Simulation summary

Crystal  Space group  System  Theory  Remark  Result
Re adatom on free-standing 1L 1H-MoSe2 with one V_Mo point defect  -  -  r2SCAN+rVV10  not checked against measurements; the atom falls into the opening, which then holds it; leaving the opening costs more  Eb for penetration through the sheet, from the landing site 0.00 eV
amorphous InGaZnO4 of low density (4.75 g/cm³)  -  Ga atom (bonded to 4 O at 1.81 to 1.88 Å) (the higher in coupling of 2 such), defect-free, quenched sample 1  DFT-r2SCAN  such values missed their lab check; a learned potential made the glass  C_Q(⁷¹Ga) 17.4 MHz; η (EFG) 0.77
O3 on rutile SnO2(110) with a fluorinated surface of 4.7 terminal and 4.7 bridging F per nm²  -  0.78 intact molecules per nm²  ωB97M-V//r2SCAN+rVV10  not checked against measurements; depends on the slab's thickness  energy of adsorption, negative when adsorption is favorable -0.30 eV
Ti(NH)I2* → TiNI2* + H* on N/Ti-terminated TiN(100)  -  -  optB88-vdW//rev-vdW-DF2  the same calculation in rev-vdW-DF2 missed its lab check  activation energy from the adsorbed reactant 1.29 eV
pyridine adsorbed on β-Si3N4(0001) with 6.0 F and 6.0 NH per nm²  -  0.67 intact molecules per nm²  HSE06-D3//r2SCAN+rVV10  not checked against measurements  energy of adsorption, negative when adsorption is favorable -0.52 eV
otherwise H-passivated 4H-SiC(000-1)  -  reaction C2H5* → H* + C2H4(g) (β-hydride elimination; the group's β H atom goes to the C atom that bore the alkyl) at two neighbouring top atoms (C-C2H5 and C-H), A = 0.98 nm² per surface cell  r2SCAN+rVV10  -  transition-state interatomic distance of the H–C bond made in the reaction 1.78 Å; transition-state interatomic distance of the C–H bond broken in the reaction 1.39 Å; C-C distance at the transition state (a bond that the reaction breaks, shorter of two) 2.26 Å; C-C distance at the transition state (a bond that the reaction breaks, longer of two) 3.11 Å; lower bound on the imaginary vibrational wavenumber of the transition state 1624 cm⁻¹
polar Pca2_1 Hf0.5Zr0.5O2(111) slab between the (0001) faces of two titanium electrodes shorted together  -  cation-ordered monodomain film of 6 cation layers, hcp Ti electrodes strained to the film lattice, sharp interfaces, P relative to cubic fluorite  LDA on r2SCAN+rVV10 geometries  not checked against measurements; the electrode is strained by up to 7.9%; an electrode reconstructed  E⊥ in the film (normal to the film plane, negative if opposing P) 0.7 MV/cm
Ta2Se  P4/nmm  r2SCAN structure  DFT-PBEsol  without dispersion, so weakly bound layers or chains may lie too far apart  (ρ₀λ)_a, constant mean free path 18.8 ×10⁻¹⁶ Ω m²; ρ₀λ product along c (constant mean free path approximation) 33.2 ×10⁻¹⁶ Ω m²; ρλ product (constant mean free path, from the direction-averaged conductivity) 22.0 ×10⁻¹⁶ Ω m²
gas-phase ligand-exchange reaction TiBr4 + BCl3 → TiBr3Cl + BBrCl2  -  -  transition-state theory with Eckart tunneling on PBE0-D3(BJ)//ωB97X-D3(BJ)  not checked against measurements  log₁₀ of the second-order rate constant (cm³ molecule⁻¹ s⁻¹) in the infinite-pressure limit at 100 °C -20.4; log₁₀ of the second-order rate constant (cm³ molecule⁻¹ s⁻¹) in the infinite-pressure limit at 200 °C -19.0; log₁₀ of the second-order rate constant (cm³ molecule⁻¹ s⁻¹) in the infinite-pressure limit at 300 °C -18.2; log₁₀ of the second-order rate constant (cm³ molecule⁻¹ s⁻¹) in the infinite-pressure limit at 400 °C -17.5
tetragonal (P42/nmc) phase of ZrO2 doped with Ba on 3.12% of cation sites, with 1.56% of the O sites vacant for charge compensation  -  in-plane lattice fixed to the polar phase's (001) plane at +1% biaxial strain, most stable orientation of this phase, one Zr31BaO63 special quasirandom structure  DFT-r2SCAN  not checked against measurements; the tetragonal cell is distorted, and is tetragonal only on average  average high-frequency dielectric constant ε∞ 4.92
zinc-blende GaP  F-43m  interstitial C  DD-RSH-CAM  a lower state may be missing; this method missed its lab check  maximum stable charge state 1 e; lowest stable defect charge state -2 e
gaseous ReO3(OH)  -  -  PBE0-D3(BJ)  -  smallest Re-O interatomic distance, central atom to ligand 1.689 Å; longest Re–O distance from central atom to ligand 1.857 Å; intrinsic atomic orbital charge on the central Re 2.11 e; Bader charge of the central Re atom 2.95 e